formula & symmetry & functional & F$_{vib}$ including zero-point energy at 50 K [meV/atom] & F$_{vib}$ including zero-point energy at 100 K [meV/atom] & F$_{vib}$ including zero-point energy at 200 K [meV/atom] & F$_{vib}$ including zero-point energy at 298 K [meV/atom] & F$_{vib}$ including zero-point energy at 600 K [meV/atom] & F$_{vib}$ including zero-point energy at 1000 K [meV/atom] \\
\hline
Ba6ZnRu2O12 & C2/m & r2SCAN & 50 & 47 & 34 & 11 & -97 & -298 \\
trigonal Ba$_{5}$O$_{15}$Ta$_{4}$ & P-3m1, no. 164 & r2SCAN & 57 & 55 & 42 & 21 & -81 & -272 \\
BaMgTe2 & Pnma & r2SCAN+rVV10 & 19 & 11 & -19 & -60 & -232 & -519 \\
monoclinic C$_{6}$H$_{4}$N$_{10}$S$_{2}$Zn & C2/c, no. 15 & r2SCAN+rVV10 & 156 & 154 & 145 & 132 & 67 & -62 \\